Computed values

Ir5In7 [I4mm, tetragonal] was studied in r2SCAN, where its avg. Bader vol. (Ir) equals 21.7 Å^3 and its avg. Bader vol. (In) equals 18.7 Å^3.
Within r2SCAN+rVV10, NaLiNpSe3 [P21/m] is found to have an avg. Bader vol. (Na) of 9.3 Å^3, an avg. Bader vol. (Li) of 4.1 Å^3, an avg. Bader vol. (Np) of 20.3 Å^3 and an avg. Bader vol. (Se) of 37.0 Å^3.